First-principles data

We ran r2SCAN on Nb5Co6Pt (Immm, orthorhombic) (remark: doubtful: a missing or small moment may come from starting with too little spin, or none) and found that its ΔEf is 0.0 eV/atom.
When the RuCoCu2Al5 (010) surface (Imm2, orthorhombic) (6.2 Å thick) is calculated with r2SCAN (remark: doubtful), the work function Φ is 4.4 eV.